[PET-MAD-S 1.6 (machine-learned potential)] Ca2Zn3O5 (space group R-3m, No. 166): lowest optical phonon frequency at Γ (imaginary shown as negative) = 72.22 cm^-1, lattice thermal conductivity at 300 K, averaged over x, y and z = 3.245 W/(m·K), κ_lat ⊥ c at 300 K = 3.413 W/(m·K), c-axis phonon thermal conductivity κph at T = 300 K = 2.910 W/(m·K), directionally averaged lattice thermal conductivity at 300 K without isotope scattering = 3.262 W/(m·K)
[DFT-PBEsol] Si5C (space group P3m1, No. 156), at 4 gigapascals: lowest optical phonon frequency at Γ (imaginary shown as negative) = 88.82 cm^-1
[DFT-PBEsol] LiAuCl2 (space group I-42d, No. 122): lowest optical phonon frequency at Γ (imaginary shown as negative) = -55.51 cm^-1
[DFT-r2SCAN] thortveitite-type In2Si2O7, ε_[001] = +1%, uniaxial: lowest optical phonon frequency at Γ (imaginary shown as negative) = 110.5 cm^-1
[SevenNet-l3i5 (machine-learned potential)] LaMoN3 (space group Cmcm): lowest optical phonon frequency at Γ (imaginary shown as negative) = -160.7 cm^-1
[DFT-PBEsol] Sc2Te3 (space group C2/c), at 2 GPa: lowest optical phonon frequency at Γ (imaginary shown as negative) = 42.85 cm^-1
[DFT-r2SCAN] CaLa2ZrO6 (space group R3, No. 146), lattice parameters set to SrLa2ZrO6 values: lowest optical phonon frequency at Γ (imaginary shown as negative) = 106.5 cm^-1, mean electronic dielectric constant ε∞ = 4.095, directionally averaged long-wavelength refractive index = 2.024, double refraction (ne − no) = -0.052
[DFT (LDA)] KGaSiS4 (space group I-4, No. 82): lowest optical phonon frequency at Γ (imaginary shown as negative) = 76.69 cm^-1